First-principles data

[PBEsol on r2SCAN+rVV10 geometries] ferroelectric o-phase (Pca21) Hf0.5Zr0.5O2 (001) layer between two grounded W (110) contacts, 8-cation-layer ordered-alloy film, bcc-W electrodes strained to the film lattice, monodomain, sharp interfaces, P relative to cubic fluorite, topmost cation layer fully substituted with Sc, 1/2 O vacancies at the top interface per cation in that layer, P pointing away from the top electrode (remark: not checked against measurements): top-contact Schottky barrier for electrons minus that of the stoichiometric contact = 0.81 eV
[LDA on r2SCAN+rVV10 geometries] Pca2_1 Hf0.5Zr0.5O2(001) ferroelectric capacitor with RuAl(110) top and bottom electrodes in short circuit, 8 cation planes thick, ordered alloy, CsCl-type RuAl strained to fit the film, abrupt single-domain model, polarization counted from cubic fluorite, with 1 O added for each outermost cation at its top interface, polarized away from the top interface (remark: not checked against measurements; an electrode reconstructed): top-contact Schottky barrier for electrons minus that of the stoichiometric contact = 0.05 eV
[RPBE on r2SCAN+rVV10 geometries] ferroelectric o-phase (Pca21) ZrO2 (001) layer between two grounded W (110) contacts, 8 cation planes thick, bcc W strained to fit the film, abrupt single-domain model, polarization counted from cubic fluorite, with 1/2 O removed and 1/2 N added for each outermost cation at its top interface, polarized away from the top interface (remark: not checked against measurements): top-contact Schottky barrier for electrons minus that of the stoichiometric contact = -0.11 eV
[r2SCAN+rVV10] MFM capacitor at V = 0 (film: Pca21 Hf0.5Zr0.5O2 (001), both electrodes: RuO2 (100) with O termination), 8 cation planes thick, ordered alloy, rutile RuO2 strained to fit the film, abrupt single-domain model, polarization counted from cubic fluorite, with 1/2 O added and 1/2 H added for each outermost cation at its top interface, polarized away from the top interface (remark: not checked against measurements; sensitive to spin; the film became distorted at an interface; sensitive to spin in the reference capacitor; the reference film became distorted at an interface): top-contact Schottky barrier for electrons minus that of the stoichiometric contact = 0.13 eV
[PBEsol on r2SCAN+rVV10 geometries] ferroelectric o-phase (Pca21) ZrO2 (001) layer between two grounded Mo (110) contacts, 8 cation planes, bcc Mo electrodes strained to the film, abrupt interfaces, single domain, P relative to cubic fluorite, top interface with 1/2 O removed and 1/2 F added per outermost cation, P pointing toward the top interface (remark: not checked against measurements): top-contact Schottky barrier for electrons minus that of the stoichiometric contact = 0.20 eV
[RPBE on r2SCAN+rVV10 geometries] MFM capacitor at V = 0 (film: Pca21 Hf0.5Zr0.5O2 (001), both electrodes: TiN (111) with Ti termination), 8 cation planes thick, ordered alloy, rock-salt TiN strained to fit the film, single domain, polarization counted from cubic fluorite, with Sn in place of all the outermost cations at its top interface, polarized toward the top interface (remark: not checked against measurements; an interface reacted; the reference film became distorted at an interface): top-contact Schottky barrier for electrons minus that of the stoichiometric contact = 1.31 eV
[r2SCAN+rVV10] a shorted capacitor of wurtzite Al0.67Sc0.33N (0001) between Mo(110) electrodes, 8 cation planes thick, ordered alloy with zigzag chains of the rarer cation, bcc Mo strained to fit the film, abrupt single-domain model, with Hf in place of all the outermost cations at its top interface, polarized away from the top interface (remark: not checked against measurements): top-contact Schottky barrier for electrons minus that of the stoichiometric contact = -0.12 eV
[PBEsol on r2SCAN+rVV10 geometries] a shorted capacitor of polar (Pca21) ZrO2 (111) between Ru(0001) electrodes, 6 cation planes thick, hcp Ru strained to fit the film, abrupt single-domain model, polarization counted from cubic fluorite, with 1 O removed for each outermost cation at its top interface, polarized toward the top interface (remark: not checked against measurements): top-contact Schottky barrier for electrons minus that of the stoichiometric contact = -0.57 eV